Task: estimate the HSE06 hybrid DFT result for BaCaAg₂SeTeF₂ [Imm2].
Answer: mean interatomic distance between calcium and its 4 nearest neighbouring atoms 2.344 Å